DFT results

HfSn3O6 in No. 123 (external pressure of 2 GPa) was studied in GGA-PBEsol, where its volumetric change equals -1.112 %.

Within HSE06@PBE, ordered Ge0.75Sn0.25Se0.875Te0.125 in No. 6 (+1.5% (001) biaxial strain) is found to have a calculated band gap of 0.6 eV.

Within GGA-PBE, In2GaAlSb4 in R3m (-1% uniaxial strain along [11-20]) is found to have a cell volume per atom of 33 Å³/atom.

Si2Ge2C in Cm was studied in PET-OMAD-S (machine-learned potential), where its VRH shear modulus G equals 66.20 GPa, its Hill Young's modulus EH equals 164.8 GPa, its Voigt-Reuss-Hill Poisson ratio ν_VRH equals 0.245, its Vickers hardness predicted by an empirical model equals 9.996 GPa, its vL (polycrystal) equals 6.761 km s⁻¹ and its vt (polycrystal) equals 3.930 km s⁻¹.

Within SevenNet-l3i5+D3(BJ) (machine-learned potential), Sr3HfTiO7 in No. 107 (-2.4% (001) biaxial strain) is found to have a cell volume per atom of 13 Å³/atom.

Within DFT-LDA, Tl2VCS in No. 187 (FM) (remark: doubtful) is found to have a magnetic moment per atom of 0.0 μB per atom.

BaSnZr2O6 in Pmm2 (-3.6% biaxial strain in the (010) plane, other dimensions held) was studied in r2SCAN meta-GGA (remark: doubtful), where its harmonic average of the effective mass of holes over crystal directions equals 1.496 m0.

Within GGA-PBEsol, Pb2TiSnO6 in No. 25 (+0.75% (001) biaxial strain) is found to have a lattice parameter a of 4.028 Å, a b-axis length of 7.995 Å, a c of 4.109 Å, a mass per unit volume of 8.495 g/cm^3, a nearest-neighbor distance averaged over all atoms of 2.052 Å and a minimum distance from Pb to its nearest neighbors of 2.499 Å.

Sc2InGaAl2N6 in No. 5 (C2 ordering, 43% unlike pairs) was studied in GGA-PBEsol, where its ΔHf equals -1.1 eV atom⁻¹.

Within LAK, TaNbO5 in No. 6 is found to have a calculated band gap of 2.5 eV.

Within Stillinger-Weber (force field), Cd2HgZn3Te6 in P3m1 is found to have an elastic stiffness constant C44 of 15.74 GPa.

Within DFT-LDA, Ge3Sb4 in P63/m (remark: without LO-TO splitting) is found to have a highest Γ-point phonon frequency of 218 cm^-1.

TiNbN2 in P4/mmm (-2% uniaxial strain along [100]) was studied in MACE-MPA-0 (machine-learned potential), where its strain energy Es equals 3.002 meV/atom and its uniaxial stress σ (positive in tension) equals -4.681 GPa.

Nb2Si3C5 in No. 160 (under uniaxial strain of +2% in the [0001] direction) was studied in GGA-PBEsol, where its density of states N(E) averaged over approximately EF ± 0.2 eV equals 0.412 states/eV per atom, its strain energy Es equals 4.840 meV/atom and its uniaxial stress σ (positive in tension) equals 6.540 GPa.

Within DFT-LDA, Ca4P2O in I4/mmm (+2.25% biaxial strain in the (110) plane) (remark: doubtful) is found to have a ⟨ε∞⟩ of 8.030 and a long-wavelength index of refraction (isotropic average) of 2.834.

Ga7N2As5 in R3m was studied in GGA-PBE, where its mass per unit volume equals 5.216 g/cm^3, its nearest-neighbor distance averaged over all atoms equals 2.267 Å, its lattice parameter a equals 3.852 Å, its c equals 66.18 Å and its N-site bond length averaged over the 4 nearest neighbours equals 2.201 Å.

ordered Ga0.5Al0.25In0.25As0.25Sb0.75 in No. 8 was studied in MACE-MPA-0 (machine-learned potential), where its cell volume per atom equals 30 Å³/atom.

ordered Sc0.75Al0.25N in No. 166 (under uniaxial strain of -1.6% in the [0001] direction) was studied in GGA-PBEsol, where its mean transverse strain ε_trans equals 0.297 %.

Within MACE-MPA-0 (machine-learned potential), Ba2OsAlO6 in No. 225 (remark: not the ground state) is found to have a vL (polycrystal) of 5.765 km s⁻¹, a vt (polycrystal) of 3.118 km s⁻¹ and a Debye temperature (elastic) of 443.1 K.

Co2PtNi2 in No. 160 (+3.6% (11-20) biaxial strain) was studied in GGA-PBEsol, where its strain perpendicular to the (11-20) plane equals -1.936 %.

Within PET-MAD-S 1.6 (machine-learned potential), a two-dimensional crystal of MgI2 (magnesium iodide) is found to have a mean 2D Young's modulus of 29.75 N/m.

tetradymite-type Sb2SeTe2 ((0001) biaxial strain, ε∥ = +1.6%, ε⊥ = 0) was studied in vdW-DF-C09, where its strain energy Es equals 5.132 meV/atom and its average in-plane normal stress (+ tensile, − compressive) equals 1.566 GPa.

AlN (aluminum nitride) in No. 194 (under uniaxial strain of +1.5% in the [11-20] direction) was studied in GGA-PBEsol, where its lowest optical phonon frequency at Γ (imaginary shown as negative) equals 170.3 cm^-1.

TiCrN2 in R-3m was studied in DFT-LDA (remark: doubtful: it includes the strain energy of another functional's geometry), where its relative energy vs. P4/mmm ordering equals -14.97 meV/atom.